compound & system & functional & remark & ¹⁷O quadrupolar coupling constant C_Q [MHz] & asymmetry η$_{Q}$ of the quadrupole coupling tensor \\
\hline
low-density amorphous structure of InGaZnO$_{4}$ at 4.75 grams per cubic centimetre & O atom (bonded to 1 Ga and 2 Zn at 1.85 to 2.01 Å), defect-free, quenched sample 8 & r2SCAN & such values missed their lab check; a learned potential made the glass & 5.06 & 0.11 \\